Computed values

When one N2 molecule in amorphous La2Si2O7 (at one cell's bottleneck, in a ring of 4 La, 1 Si and 5 O atoms, centred 0.95 Å from the nearest atom of the undisturbed glass, closest contact N to O 2.40 Å) is calculated with r2SCAN+rVV10 (remark: a learned potential made the glass; bonds of the glass change; a lower path may be missing), the jump length across the barrier is 5.9 Å, the maximum net host-atom displacement Δr_max for the jump is 0.3 Å, the ETS − E(shallower site) for that single hop at coarser settings is 1.10 eV and the hopping barrier for that one jump from its deeper minimum, using coarser settings is 1.57 eV.
We ran r2SCAN+rVV10 on one triplet O2 molecule in amorphous Al₃O₃N network (at the limiting aperture of a single model cell, centered 1.08 Å from the closest atom of the undeformed glass, with a nearest contact of 2.01 Å from diffusant O to network Al) (remark: a learned potential made the glass; bonds of the glass change; the search can miss sites where the gas takes an electron or reacts; for the intact gas, which may also react with the glass; the gas is partly an ion, which semilocal DFT favours; some of the gas's spin passes to the glass; the barrier is only a lower bound for its path) and found that its jump length across the barrier is 1.1 Å, its maximum net host-atom displacement Δr_max for the jump is 0.9 Å, its ETS − E(shallower site) for that single hop at coarser settings is 0.76 eV and its hopping barrier for that one jump from its deeper minimum, using coarser settings is 0.90 eV.
When one CH4 molecule in amorphous TiSi₂O₆ network (at one cell's bottleneck, in a ring of 4 Ti, 4 Si and 8 O atoms, centred 1.79 Å from the nearest atom of the undisturbed glass, closest contact H to O 2.20 Å) is calculated with r2SCAN+rVV10 (remark: a learned potential made the glass; bonds of the glass change), the jump length across the barrier is 4.9 Å, the maximum net host-atom displacement Δr_max for the jump is 0.4 Å, the ETS − E(shallower site) for that single hop at coarser settings is 1.20 eV and the hopping barrier for that one jump from its deeper minimum, using coarser settings is 1.48 eV.
We ran r2SCAN+rVV10 on one HF molecule in borosilicate glass with four B to 15 Si (modelled as Si30B8O72) (at one cell's bottleneck, in a ring of 6 Si, 1 B and 7 O atoms, centred 2.13 Å from the nearest atom of the undisturbed glass, closest contact H to O 1.59 Å) (remark: the glass is a bond-switching model; one of the path's saddles is unconfirmed, so the barrier may be too low) and found that its jump length across the barrier is 3.5 Å, its maximum net host-atom displacement Δr_max for the jump is 0.2 Å, its ETS − E(shallower site) for that single hop at coarser settings is 0.24 eV and its hopping barrier for that one jump from its deeper minimum, using coarser settings is 0.31 eV.